Computed values

In<sub>2</sub>S<sub>6</sub>Zn<sub>3</sub> (space group P3m1, trigonal) by r2SCAN+rVV10 → calculated electronic band gap of a single layer 0.00 eV
Al<sub>2</sub>Ni<sub>2</sub>Se<sub>5</sub> (space group P-3m1, trigonal) by r2SCAN+rVV10 → monolayer thickness t (top to bottom atomic plane) 12.16 Å, layer strain upon isolation from the bulk 0.0 %, bulk interlayer spacing 15.54 Å, shortest interlayer contact 4.01 Å
KNaNdO<sub>5</sub>Ta (space group P4/nmm, tetragonal), H<sub>i</sub> defect by r2SCAN with HSE06 band edges (remark: further charges may be stable; 4f levels left out) → E(+/−) - E<sub>VBM</sub> 3.17 eV, E<sub>CBM</sub> - E(+/−) 1.80 eV
ZnTe (space group F-43m), Sb on Te's site by HSE → zero-phonon line for electron capture in charge state 0 1.84 eV, reorganisation energy λ for electron capture by a centre of charge 0 0.20 eV, average phonon energy ⟨ħω⟩ for electron trapping at a defect of charge 0 22 meV, lower bound on the HR factor for electron capture at charge 0 9.0, classical activation energy for non-radiative electron capture by a centre of charge 0 3.40 eV, emission maximum assuming radiative electron capture by a center of charge 0 1.64 eV
InAl3P4 (space group P-43m), P on In's site by HSE → 0–0 transition energy for hole capture starting from charge state +1 1.33 eV, lattice relaxation energy for hole capture by the +1 charge state 0.29 eV, average phonon energy for hole capture in charge state +1 41 meV, Huang–Rhys factor S (lower bound, hole capture, q = +1) 7.0, classical NMP hole-capture barrier (initial charge state +1) 0.92 eV, luminescence peak if a centre of charge +1 captures a hole radiatively 1.04 eV
heterosite FeO<sub>4</sub>P(1 1 0) slab, outermost layer O, subsurface O, P, half a plane of O, Fe, half a plane of O, O, O and P by r2SCAN+U → sphere-integrated magnetic moment of the topmost iron atoms 3.78 Bohr magnetons
CrO<sub>6</sub>TeY(10-10) slab (space group P-31c, trigonal), outermost layer Cr (out of CrTe), subsurface half a plane of O, half a plane of O, Te (out of CrTe) and Y<sub>2</sub>O<sub>4</sub> by r2SCAN+U → sphere-integrated magnetic moment of the topmost chromium atoms 2.30 Bohr magnetons
beta-Ca<sub>3</sub>N<sub>2</sub>, Y<sub>Ca</sub> defect, Δμ at the growth limit of lowest defect ΔH<sub>f</sub> by r2SCAN with HSE06 band edges (remark: further charges may be stable) → defect formation energy at mid-gap -0.07 eV